Computed values

Q: What does r2SCAN give for ErMoC2 [Pnma]?
A: The second-order elastic constant C44 is 124 GPa, the second-order elastic constant C55 is 138 GPa and the second-order elastic constant C66 is 124 GPa.

Task: estimate the r2SCAN result for Zr₃ZnAl₃Ge₂ (zirconium zinc aluminum germanide) [#189].
Answer: nearest-neighbour Zn–Al distance 2.58 Å, nearest-neighbour Al–Ge distance 2.61 Å and nearest-neighbour Zr–Zn distance 2.70 Å